First-principles data

ZB gallium monoarsenide, O-Si pair (O_As–Si_As), charge -1, spin 1/2, about C1 symmetry, nucleus: As with 4 Ga at 2.44 to 2.47 Å, 2.47 Å from the atom with the most spin / r²SCAN on HSE06 geometries (remark: this charge is never the stable one; the sign means little, as η is near 1) / arsenic-75 quadrupolar coupling constant C_Q -16.6 MHz